Calculated properties

Compound  Symmetry  Case  Method  Result
Mg2NiRh5Si2  P4/mbm  (100) surface  PBEsol  specific surface energy 1.9 J/m²
Cu6InP3  P4/nmm  -  r2SCAN+rVV10  formation energy -0.1 eV per atom